DFT results

Within optB88-vdW//rev-vdW-DF2, CH2CHNH2 on Al-terminated NiAl(100) (remark: the same calculation in rev-vdW-DF2 missed its lab check on binding energies) is found to have an adsorption Gibbs free energy ΔG_ads(T, p) at T = 200 °C and p = 10 Pa, harmonic approximation of -1.23 eV, an adsorption Gibbs free energy ΔG_ads(T, p) at T = 300 °C and p = 10 Pa, harmonic approximation of -0.94 eV and an adsorption Gibbs free energy ΔG_ads(T, p) at T = 400 °C and p = 10 Pa, harmonic approximation of -0.65 eV.
Within rev-vdW-DF2, AlH2F adsorbed on Al/Ru-terminated RuAl(110) (remark: this method missed its lab check on binding energies) is found to have an adsorption Gibbs free energy ΔG_ads(T, p) at T = 200 °C and p = 10 Pa, harmonic approximation of -2.57 eV, an adsorption Gibbs free energy ΔG_ads(T, p) at T = 300 °C and p = 10 Pa, harmonic approximation of -2.33 eV and an adsorption Gibbs free energy ΔG_ads(T, p) at T = 400 °C and p = 10 Pa, harmonic approximation of -2.09 eV.
O2 adsorbed on Al/Cu-terminated θ-CuAl2(101) was studied in rev-vdW-DF2 (remark: this method missed its lab check on binding energies; some starts fell apart, so it may be short-lived), where its adsorption Gibbs free energy ΔG_ads(T, p) at T = 200 °C and p = 10 Pa, harmonic approximation equals -1.84 eV, its adsorption Gibbs free energy ΔG_ads(T, p) at T = 300 °C and p = 10 Pa, harmonic approximation equals -1.59 eV and its adsorption Gibbs free energy ΔG_ads(T, p) at T = 400 °C and p = 10 Pa, harmonic approximation equals -1.35 eV.